r2SCAN with HSE06 band edges predicts that interstitial Mo in HfSiO4 [I41/amd] (in the growth that favours it most, with chemical potentials relative to the elements of 0 eV for Mo) (remark: a lower state may be missing; not checked against measurements) has a defect formation energy at the valence band maximum (q = -4) of 31.53 eV and an energy of defect formation with the Fermi level at the gap centre of 5.99 eV.
ωB97M-V//ωB97X-D3(BJ) gives gaseous SiFCl2I (name: dichlorofluoroiodosilane) a change in cation energy upon geometry optimization from the neutral structure of -0.38 eV.
HISS gives a single N-for-O substitution in amorphous-phase InGaZnO4 (oxygen position formerly bound to one gallium (1.83 Å) and three indium atoms (2.11, 2.18, 2.27 Å)) (remark: a learned potential made the glass; not checked against measurements, and a related check on crystals missed; a single hole may be bound too weakly; one site in one model) an E_c − ε(+/0) of 1.19 eV, an E_c − ε(0/−) of 1.59 eV, an ε(+/0) − E_v of 2.20 eV and an ε(0/−) − E_v of 1.80 eV.
LAK on r2SCAN geometries gives a Ga atom (bonded to 4 O; 3.41 Å from the defect) at interstitial H (charge -1; as a hydroxyl; nearest metals Ga at 2.5 Å, Zn at 2.7 Å, In at 2.8 Å, Ga at 3.4 Å and Zn at 3.6 Å) in amorphous oxide with a metal composition of In:Ga:Zn = 1:1:4 (remark: such values missed their lab check; a learned potential made the glass; metals trap two of the electrons, and in HSE06 such forms are almost never as stable as charge +1; includes a lasting rearrangement of the glass) a ⁷¹Ga C_Q of 16.1 MHz.
transition-state theory on HSE06-D3(BJ)//r2SCAN+rVV10 predicts that MoO2Cl2 adsorbed on a full inhibitor layer of HCOOH (bound by HCOOH + OH* → CHO2* + H2O; 4.1 per nm²), less one molecule per cell, on a-SiO2 slab with 4.1 surface OH per nm² (1.45 nm² surface unit cell, gas-phase pressure of 10 Pa) (remark: not checked against measurements; one patch of a glass that a learned potential made; the slab has a lower form; with estimated vibrations) has a log₁₀ of the equilibrium fractional surface coverage of the undissociated molecule at 400 °C, reactions excluded of -5.5.
RPBE gives the fcc Cu(111) / 7 atomic planes of Ta-terminated rock-salt TaN(111) / 3 atomic planes of bcc Ta(110) / fcc Cu(111) junction (listed from the bottom up, matched at 19:13:14:19 surface cells, strained by up to 3.9%, each crystal's close-packed rows turned from the last one's by 10° then 16° then 7°, the two leads aligned) (remark: the same calculation in r2SCAN missed its lab check; an idealized interface) an adhesion work at the interface of the bottom Cu with TaN of 3.27 J m⁻², a work of adhesion (between the TaN and the Ta) of 4.38 J/m² and a W_ad of the Ta/upper Cu interface of 2.74 J m⁻².
LDA gives a 3-layer stack of BN in Ab Bc Cb stacking (sites lettered from the bottom, anions in capitals) (remark: not checked against measurements) a lattice constant (fixed at the monolayer value) of 2.489 Å, an electrostatic potential of the top vacuum region relative to the bottom one of 149.9 mV and a vertical electric polarisation P_2D (upwards taken as positive) of 1.327 pC/m.
optB88-vdW//r2SCAN+rVV10 gives SiCl4 adsorbed on amorphous Si2N2O (1.7 NH2/nm², 3.4 OH/nm², 3.4 NH/nm²) (1.18 nm² surface unit cell) (remark: not checked against measurements; one patch of a glass that a learned potential made; the slab has a lower form) an adsorption energy for molecular (undissociated) adsorption, negative if favourable of -0.55 eV.
r²SCAN gives an O atom (bonded to 1 Ga and 3 Zn; 3.04 Å from the defect) at interstitial H (charge -1; as a hydroxyl; nearest metals Zn at 2.5 Å, Zn at 2.5 Å, Zn at 2.6 Å, Ga at 2.7 Å and In at 2.8 Å) in amorphous oxide with a metal composition of In:Ga:Zn = 1:1:2 (remark: such values missed their lab check; a learned potential made the glass; metals trap two of the electrons, and in HSE06 such forms are almost never as stable as charge +1; includes a lasting rearrangement of the glass) a ¹⁷O NMR quadrupolar coupling parameter C_Q of -1.68 MHz and a quadrupolar asymmetry parameter η_Q of 0.52.
r²SCAN gives B1-phase Al0.67Sc0.33N with B occupying 2.08% of cation sites (0 GPa, Al31Sc16BN48 quasirandom supercell, single configuration) (remark: not checked against measurements) an a-axis lattice parameter of 4.223 Å.
r2SCAN+rVV10//rev-vdW-DF2 gives the reaction Rh(acac)3* → Rh(CH3C(O)CHC(CH2)O)(acac)2* + H* on Rh(211) (acac: acetylacetonate) (remark: the same calculation in rev-vdW-DF2 missed its lab check; the slab's lower magnetic state isn't used) a forward barrier E_a,fwd, referenced to the adsorbed reactant of 0.23 eV and an E_TS relative to the gas-phase reactant of -3.26 eV.
HSE06 (relaxed in HSE06) predicts that an interstitial O2 molecule in amorphous In-Ga-Zn oxide (In:Ga:Zn = 5:1:3) (at a site beside a void where it rests at charge 0 as a triplet O2 molecule, with O bonded to no metal, and O bonded to In at 2.59 Å) (remark: a learned potential made the glass; not checked against measurements, and a related check on crystals missed; one site in one model) has an E_c − ε(0/−) of 0.47 eV.